Calculated properties

α-cristobalite SiO$_2$(101) surface with 4.9 single silanol groups per nm², band of the bend of OH bonded to Hf and Si (one mode per cell) at the reacting site after the step Hf-O-H* + Ti(OMe)4 → Hf-O-Ti(OMe)3* + MeOH (earlier: HfCl4 binds at O-H and loses Cl as HCl, then H2O replaces the grafted group's Cl with OH, releasing HCl (three times)), in-plane cell area of 1.6 nm² by DFT (PBEsol) (remark: such values missed their lab check in r2SCAN+rVV10; the product may have lower forms) => wave number (harmonic) 969 cm^-1
bare monoclinic ZrO2(-111), band of the symmetric Hf-O stretch of O bonded to Hf and two Zr (mixed with the skeletal bend at Zr bonded to seven O; one mode per cell) at the reacting site after the step HfCl3* → HfCl2* + Cl* (earlier: HfCl4 dissociates at its bond to Cl), 1.3 nm² cell by DFT (PBEsol) (remark: such values missed their lab check in r2SCAN+rVV10; the product may have lower forms) => wave number (harmonic) 646 cm^-1
hydroxylated monoclinic HfO2(-111), with 2.3 terminal OH and 2.3 bridging OH per nm², band of the skeletal bend at Hf bonded to six O (mixed with the In-O stretch of O bonded to two Hf and In; symmetric Hf-O stretch of O bonded to two Hf and In; one mode per cell) at the reacting site after the step O-H* + InMe3 → O-InMe2* + CH4, 1.3 nm² cell by DFT (PBEsol) (remark: such values missed their lab check in r2SCAN+rVV10; another conformer than in r2SCAN+rVV10; noisy force constants; the product may have lower forms) => wave number (harmonic) 607 cm^-1
wurtzite zinc oxide, (N$_{O}$–Na$_{Zn}$) defect complex, charge -1, C3v symmetry, local vibrational mode: the highest of 2, 2-fold degenerate by r2SCAN meta-GGA (remark: its lab check passed, but had no case like this) => wave number within the harmonic approximation 624 cm^-1, harmonic vibrational frequency with the defect's ¹⁴N replaced by ¹⁵N 606 cm^-1
Si(100)-(2×1), with one H on each dimer atom, band of the umbrella of CH3 bonded to C (2 modes per cell) at the reacting site after the step Si-H* + Hf(MeCp)2Me(OMe) → Si-Hf(MeCp)2(OMe)* + CH4, 1.2 nm² cell by rev-vdW-DF2 (remark: the product may have lower forms) => intensity-weighted band centre (harmonic) 1363 cm^-1
bare InP(110), band of the C-H stretch of CH3 bonded to N (the lower in wavenumber of 2 such; one mode per cell) at the reacting site after the step SiMe3(NMe2) → SiMe3* + NMe2*, 1.5 nm² cell by rev-vdW-DF2 (remark: the product may have lower forms) => wave number (harmonic) 2817 cm^-1
bare molybdenum (110) substrate, band of the antisymmetric C-H stretch of CH2 bonded to C and Ru (2 modes per cell) at the reacting site after the step Ru(dmbd)(CO)3 → Ru(dmbd)(CO)2* + CO* (dmbd = 2,3-dimethylbutadiene), in-plane cell area of 1.1 nm² by rev-vdW-DF2 (remark: such values missed their lab check in r2SCAN+rVV10; the product may have lower forms) => intensity-weighted band centre (harmonic) 3105 cm^-1
bare AlN(10-10) surface, band of the torsion of CH3 bonded to N (mixed with the motion of the slab's own bonds; 5 modes per cell) at the reacting site after the step Hf(NMe2)4 → Hf(NMe2)3* + NMe2*, in-plane cell area of 0.9 nm² by r2SCAN+rVV10 (remark: the product may have lower forms; less sure, as it couples to atoms that were held) => intensity-weighted band centre (harmonic) 332 cm^-1, harmonic vibrational frequency upon H-to-D isotopic substitution 279 cm^-1
bare Al(111), band of the C-H stretch of CH bonded to two C (4 modes per cell) at the reacting site after the step RuCp2 → Ru(C5H5)* + C5H5*, 1.1 nm² cell by r2SCAN+rVV10 (remark: such values missed their lab check in r2SCAN+rVV10; the product may have lower forms) => intensity-weighted band centre (harmonic) 3202 cm^-1, fundamental frequency in the Morse oscillator model 3076 cm^-1, harmonic vibrational frequency upon H-to-D isotopic substitution 2377 cm^-1
amorphous InGaZnO4 with 6.9 OH per nm², gain peak (mostly the O-H stretch of weakly hydrogen-bonded OH bonded to Ga and In) in the infrared difference spectrum (after less before, reacting groups only, field normal to the surface, 20 cm-1 line width) of the step O-SiH2(NEt2)* + H2O → O-SiH2(OH)* + HNEt2 (earlier: SiH2(NEt2)2 binds at O-H and loses NEt2 as HNEt2), 1.2 nm² cell by r2SCAN+rVV10 (remark: such values missed their lab check in r2SCAN+rVV10; one small patch, and a learned potential made the glass; the product may have lower forms) => wave number (harmonic) 3697 cm^-1
ordered Hf$_{0.5}$Zr$_{0.5}$O$_2$ in Pc, (C$_{O}$–Y$_{Zr}$) defect complex, polar orthorhombic phase, Hf and Zr in alternate (001) planes, charge +2, at a 4-fold site of O, C1 symmetry, local vibrational mode: the highest of 2 by r2SCAN meta-GGA (remark: its lab check passed, but had no case like this) => wave number within the harmonic approximation 1053 cm^-1, ω$_{harm}$ (¹²C → ¹³C at the defect's C) 1029 cm^-1
4H-silicon carbide, point defect Be$_{Si}$, 4H polytype, charge -2, C3v symmetry, local vibrational mode: the highest of 3, mostly of atoms other than the defect's Be, in a phonon gap by PBEsol at r2SCAN's lattice (remark: its lab check passed, but had no case like this) => wave number within the harmonic approximation 686 cm^-1
hexagonal lanthanum oxide, (Al$_{La}$–Al$_{La}$) defect complex, charge 0, Ci but nearly C2h symmetry, local vibrational mode: the 7th highest of 7 by r2SCAN meta-GGA (remark: its lab check passed, but had no case like this; may lie within the host's longitudinal optical band) => wave number within the harmonic approximation 580 cm^-1
wurtzite gallium nitride in P6$_3$mc, (Sc$_{Ga}$–Be$_{i}$) defect complex, charge +2, Cs symmetry, local vibrational mode: the 2nd highest of 7 by HSE06 at r2SCAN's lattice => wave number within the harmonic approximation 840 cm^-1
sphalerite zinc telluride, (P$_{Te}$–V$_{Te}$) defect complex, charge +1, Cs symmetry, local vibrational mode: the 3rd highest of 4, mainly a stretch of Zn-P by RPBE at r2SCAN's lattice => harmonic mode frequency ω (64-site supercell, Brillouin zone sampled at one point) 316 cm^-1
bixbyite In2O3 in Ia-3, C on O's site next to Ga on In's site, charge +4, C1 symmetry, further mode above the host's phonon bands: the 2nd highest of 5 calculated, largest on an O with 1 Ga and 3 In as neighbours by r2SCAN meta-GGA (remark: the defect has a further local mode, which wasn't calculated) => wave number within the harmonic approximation 680 cm^-1
2H-tungsten disulfide, (V$_{W}$–H$_{i}$) defect complex, 2H polytype, at the measured lattice, charge -1, Cs symmetry, local vibrational mode: the 3rd highest of 3, a bend or wag of H across its bond to S by RPBE (remark: the ground state's spin is unsure) => wave number within the harmonic approximation 650 cm^-1
hydroxylated α-Al2O3(0001), with 15.3 bridging OH per nm², band of the O-H stretch of hydrogen-bonded OH bonded to two Al (the higher in wavenumber of 2 such; one mode per cell) at the reacting site before the step O-SiMe3* + Al2Me6 → O-Al2Me5* + SiMe4 (earlier: SiMe3(NMe2) binds at O-H and loses NMe2 as HNMe2), 1.4 nm² cell by r2SCAN+rVV10 (remark: such values missed their lab check in r2SCAN+rVV10) => wave number (harmonic) 3861 cm^-1, harmonic vibrational frequency upon H-to-D isotopic substitution 2810 cm^-1
zinc-blende gallium arsenide, (S$_{As}$–Si$_{Ga}$) defect complex, charge 0, C3v symmetry, local vibrational mode: the 2nd highest of 3, shared by the defect's S and Si, 2-fold degenerate by r2SCAN meta-GGA => wave number within the harmonic approximation 322 cm^-1, harmonic mode frequency ω (64-site supercell, Brillouin zone sampled at one point) 325 cm^-1, harmonic wavenumber ω for the ³⁴S-labeled defect (³⁴S replacing its own ³²S) 318 cm^-1, harmonic frequency with the defect's ²⁸Si replaced by ³⁰Si 315 cm^-1
bare Cu(110), band of the umbrella of CH3 bonded to N (mixed with the antisymmetric deformation of CH3 bonded to Si; 2 modes per cell) at the reacting site after the step SiMe3(NMe2) → SiMe3* + NMe2*, 1.1 nm² cell by r2SCAN+rVV10 (remark: such values missed their lab check in r2SCAN+rVV10; the product may have lower forms) => intensity-weighted band centre (harmonic) 1422 cm^-1, harmonic vibrational frequency upon H-to-D isotopic substitution 1092 cm^-1
clean p(2×2)-reconstructed Ge(100) surface with asymmetric dimers, band of the torsion of CH3 bonded to N (4 modes per cell) at the reacting site after the step Hf(NEtMe)4 → Hf(NEtMe)3* + NEtMe*, in-plane cell area of 1.3 nm² by rev-vdW-DF2 (remark: the product may have lower forms) => intensity-weighted band centre (harmonic) 309 cm^-1
bare Ru(0001), band of the rock of CH3 bonded to C (mixed with the twist of CH2 bonded to C and Zn; the highest in wavenumber of 4 such; one mode per cell) at the reacting site before the step ZnEt* → Zn* + Et* (earlier: ZnEt2 dissociates at its bond to Et), 1.0 nm² cell by DFT (PBEsol) (remark: such values missed their lab check in r2SCAN+rVV10) => wave number (harmonic) 1187 cm^-1
cubic boron nitride, (V$_{B}$–H$_{i}$) defect complex, charge -1, C1 but nearly C3v symmetry, local vibrational mode: the 2nd highest of 2, a bend or wag of H across its bond to N by RPBE at r2SCAN's lattice (remark: may lie within the host's longitudinal optical band) => wave number within the harmonic approximation 1291 cm^-1
β-Si3N4(0001) with 6.0 NH2 and 6.0 NH per nm², band of the antisymmetric Si-N stretch of N bonded to Hf and two Si (one mode per cell) at the reacting site after the step N-H* + N-HfCl3* → (N)2HfCl2* + HCl (earlier: HfCl4 binds at N-H and loses Cl as HCl), 1.5 nm² cell by r2SCAN+rVV10 (remark: such values missed their lab check in r2SCAN+rVV10; the product may have lower forms) => wave number (harmonic) 1103 cm^-1, harmonic vibrational frequency upon H-to-D isotopic substitution 1103 cm^-1
(111) surface of MgO, hydroxylated with 13.1 bridging OH per nm², band of the O-H stretch of weakly hydrogen-bonded OH bonded to Hf and three Mg (the lower in wavenumber of 2 such; one mode per cell) at the reacting site after the step O-H* + Hf(NMe2)4 → O-Hf(NMe2)3* + HNMe2, in-plane cell area of 0.9 nm² by rev-vdW-DF2 (remark: such values missed their lab check in r2SCAN+rVV10; the product may have lower forms) => wave number (harmonic) 3598 cm^-1
bare cobalt (0001) substrate, band of the bend of CH bonded to two C and two Co (mixed with the bend of NH bonded to C and two Co; bend of CH bonded to two C; the higher in wavenumber of 2 such; one mode per cell) at the reacting site after the step aniline → NHPh* + H* (aniline dissociates at a bond to H), in-plane cell area of 0.8 nm² by rev-vdW-DF2 (remark: such values missed their lab check in r2SCAN+rVV10; the product may have lower forms) => wave number (harmonic) 1243 cm^-1
cubic Sc2O3 in Ia-3, N on O's site next to a vacancy of Sc, charge -3, C1 symmetry, local vibrational mode: the only one found about its light atoms, mainly a stretch of Sc-N by RPBE at r2SCAN's lattice (remark: its lab check passed, but had no case like this; the defect has a further local mode, which wasn't calculated; may lie within the host's longitudinal optical band) => wave number within the harmonic approximation 715 cm^-1